1. trigonal Sn₂GeSe₃ (P3m1), neutral Ge-site vacancy, relative to the pure elements, supercell of 24 atoms: HSE (remark: doubtful: it includes the strain energy of another functional's geometry) formation energy -0.18 eV
2. monoclinic In₃Ga₄P₅As₂ (Cm), neutral P antisite on the In site (site 3 of 3), relative to the pure elements, supercell of 42 atoms: r²SCAN+D3(BJ)-ATM formation energy 2.03 eV
3. tetragonal FeNi₁₄Si (P4/mmm), neutral Ni-site vacancy (site 1 of 5), relative to the pure elements, supercell of 32 atoms: optPBE-vdW (remark: doubtful: it includes the strain energy of another functional's geometry) formation energy 1.12 eV
4. kononovite (NaMgSO₄F), neutral S-site vacancy, relative to the pure elements, supercell of 32 atoms: HSE (remark: doubtful: it includes the strain energy of another functional's geometry) formation energy 15.45 eV
5. LiBi4Nb3O14 (C2/c), neutral O vacancy (site 3 of 7), 44-atom cell, from the pure elements: HSE formation energy 4.32 eV
6. tetragonal RhCo₂Ni₃Al₆ (P4/mmm), neutral Co-site vacancy, relative to the pure elements, supercell of 48 atoms: r²SCAN formation energy 1.29 eV
7. tetragonal LaYInGa (P4mm), neutral In antisite on the La site, relative to the pure elements, supercell of 32 atoms: r²SCAN formation energy 0.70 eV
8. orthorhombic InGa₂AlAs₄ (Pmm2), neutral Ga-site vacancy (site 1 of 2), relative to the pure elements, supercell of 32 atoms: r²SCAN+D4 formation energy 3.83 eV
9. tetragonal SrRu₂GeP (I4mm), neutral Ge interstitial, relative to the pure elements, supercell of 25 atoms: TM (remark: doubtful: it includes the strain energy of another functional's geometry) formation energy 2.83 eV
10. triclinic In₄GaP₂Sb₃ (P1), neutral In-site vacancy (site 2 of 4), relative to the pure elements, supercell of 30 atoms: HSE (remark: doubtful: it includes the strain energy of another functional's geometry) formation energy 4.08 eV
11. tetragonal Sc₂Pt₈As (P4/mmm), neutral Pt-site vacancy (site 3 of 3), relative to the pure elements, supercell of 33 atoms: HSE (remark: doubtful: it includes the strain energy of another functional's geometry) formation energy 1.47 eV
12. monoclinic SnPtO₄ (P2/m), neutral Sn-site vacancy, relative to the pure elements, supercell of 24 atoms: SOGGA (remark: doubtful: it includes the strain energy of another functional's geometry) formation energy 8.06 eV
13. monoclinic Ga₆P₄AsSb (Pm), neutral P-site vacancy (site 4 of 4), relative to the pure elements, supercell of 24 atoms: r²SCAN+D4+SOC formation energy 3.46 eV
14. triclinic MgCu₂Zn₁₀ (P-1), neutral Mg antisite on the Cu site, relative to the pure elements, supercell of 26 atoms: HSE (remark: doubtful: it includes the strain energy of another functional's geometry) formation energy 1.00 eV
15. orthorhombic Sc₂InF₇ (Cmmm), neutral F-site vacancy (site 1 of 3), relative to the pure elements, supercell of 30 atoms: SevenNet-0 (machine-learned potential) formation energy 4.74 eV
16. tetragonal LaIr₂Zn₂B (P4/mmm), neutral La-site vacancy, relative to the pure elements, supercell of 24 atoms: GGA-PBEsol formation energy 3.80 eV
17. MgZrAuAg (F-43m), neutral Zr-on-Mg antisite, 32-atom cell, from the pure elements: GGA-PBEsol formation energy 1.07 eV
18. orthorhombic MgScAlO₄ (Imma), neutral Sc-site vacancy, relative to the pure elements, supercell of 28 atoms: vdW-DF-cx (remark: doubtful: it includes the strain energy of another functional's geometry) formation energy 13.34 eV
19. trigonal BeHg₂Te₃ (P3m1), neutral Te-site vacancy (site 6 of 6), relative to the pure elements, supercell of 36 atoms: r²SCAN formation energy 0.84 eV
20. BaHfS3 (R-3c), neutral S vacancy, 30-atom cell, from the pure elements: GGA-PBEsol formation energy 3.20 eV
21. orthorhombic Ga₃AlP₃As (Pmm2), neutral Ga antisite on the As site (next to 4 Al), relative to the pure elements, supercell of 32 atoms: r²SCAN+D3(BJ)-ATM formation energy 3.21 eV
22. monoclinic Ag₂SnSe₃ (Cm), neutral Se interstitial, relative to the pure elements, supercell of 36 atoms: HSE formation energy 0.92 eV
23. VMo2TaS8 (P3m1), neutral S vacancy (site 6 of 8), 36-atom cell, from the pure elements: PET-OMat-S (machine-learned potential) (remark: doubtful: it includes the strain energy of another functional's geometry) formation energy 2.43 eV
24. monoclinic Sc₆SiAs₂Se₃ (C2/m), neutral Se-site vacancy (site 2 of 2), relative to the pure elements, supercell of 36 atoms: SevenNet-l3i5 (machine-learned potential) formation energy 3.74 eV
25. trigonal Mg₃ZnAl₃Ge₂ (P31m), neutral Zn antisite on the Al site, relative to the pure elements, supercell of 27 atoms: r²SCAN+SOC (remark: doubtful: it includes the strain energy of another functional's geometry) formation energy -0.12 eV
26. rhombohedral Co₃Te₄ (R-3m), neutral Te-site vacancy (site 2 of 2), 28-atom simulation cell, Co-rich chemical potentials: r²SCAN+rVV10 (remark: doubtful) formation energy 1.00 eV
27. tetragonal HfTiZnGa (I-4m2), neutral Zn antisite on the Ti site, relative to the pure elements, supercell of 32 atoms: GGA-PBEsol formation energy 0.61 eV
28. Si (P2221), neutral Si vacancy (site 3 of 7), 72-atom cell, from the pure elements: HSE formation energy 4.05 eV
29. orthorhombic In₅N₂PAs₂ (Imm2), neutral N-site vacancy, relative to the pure elements, supercell of 30 atoms: r²SCAN+D3(BJ) formation energy 1.26 eV
30. cubic ZrRuIrAl (F-43m), neutral Zr antisite on the Ru site, relative to the pure elements, supercell of 32 atoms: optB88-vdW (remark: doubtful: it includes the strain energy of another functional's geometry) formation energy 2.62 eV
31. monoclinic Ca₅VO₆ (C2/m), neutral Ca-site vacancy (site 1 of 3), relative to the pure elements, supercell of 36 atoms: GGA-PBEsol (remark: not the ground state) formation energy 2.28 eV
32. CaF2 (Pnma), neutral N interstitial, 48-atom cell, Ca-rich: GAM (remark: doubtful: it includes the strain energy of another functional's geometry) formation energy 7.01 eV